{"formula": "the gas-phase abstraction Ti(CH3)Cl3 + SiCl3 → Ti(CH3)Cl2 + SiCl4", "xc": "ωB97X-D3(BJ)", "Hirshfeld partial charge on the Ti atom of the first product [e]": 0.52, "r(Si–Cl) for the bond formed in the second product [Å]": 2.02, "Mayer bond order (MBO) of the newly formed Si–Cl bond in the second product": 1.25, "charge on the silicon centre in the second product by Hirshfeld partitioning [e]": 0.34}